We ran r2SCAN on Zr3Ti3B2S4 (P3m1) and found that its density is 5.11 g cm⁻³, its E_coh is 6.05 eV per atom and its DOS at E_F is 0.355 per eV per atom.